Simulation summary

crystal, system, theory, transition-state interatomic distance of the Si–H bond made in the reaction [Å], d(Si–Si) at the TS (bond cleaved) [Å], transition-state interatomic distance of the Si–H bond broken in the reaction [Å], lower bound on ν_imag at the transition state [cm^-1]
otherwise H-saturated Si(001)(2×1) containing SB steps without rebonding, "reaction Si2H5* + H* → SiH2* + SiH4(g) (elimination from an adsorbed fragment; the group's SiH3 leaves with the other site's H) at two neighbouring atoms of a step's edge (Si-Si2H5 and Si-H), 4.73 nm² cell", r²SCAN+rVV10, 1.65, 2.67, 2.32, 652